DFT results

## (10-11) β-Nb2N surface
r²SCAN results
E_surf: 2.82 J/m^2

## Cd4ZnS5 (I-4), temperature: 300, carriers: electrons, doping: 19
r²SCAN results
longitudinal elastic modulus (AMSET input): 90 GPa

## Mg3MnTe4 (I-42m, #121), neutral vacancy on the tellurium sublattice
r2SCAN+rVV10 results
net moment change per monovacancy (ΔM_vac): 0.00 μB

## ZnNi3B4O10 (P1, #1)
r2SCAN+U results
theoretical minimum direct energy gap: 4.11 eV

## Tl2ZnSiTe4 (I-42m, #121)
HSE results
theoretical minimum direct energy gap: 0.88 eV
theoretical band gap including spin-orbit coupling: 0.66 eV

## (001) Li6Ba2Mg surface (C2/m, #12)
r2SCAN+rVV10 results
work function: 3.09 eV

## (221) Hf8C3N2 surface (C2/m, #12)
r²SCAN results
Ead (intact H2O, r2SCAN): -0.93 eV

## Be2PbSiP4 (I-4, #82)
G0W0@r2SCAN results
theoretical fundamental band gap from G₀W₀: 0.80 eV